DFT results

Within r2SCAN meta-GGA, La2NiPd3Al2 (space group No. 156) is found to have a states at the Fermi level per eV per atom of its element (La 5d) of 0.63, a states at the Fermi level per eV per atom of its element (La 4f) of 0.091, a states at the Fermi level per eV per atom of its element (Ni 3d) of 0.40, a states at the Fermi level per eV per atom of its element (Pd 4d) of 0.15 and a states at the Fermi level per eV per atom of its element (Al 3p) of 0.61.

Within r2SCAN meta-GGA, CaYAgSe3 (space group No. 12) is found to have a nearest neighbours (Ag–Se) of 2.61 Å, a nearest neighbours (Y–Se) of 2.87 Å and a nearest neighbours (Ca–Se) of 3.03 Å.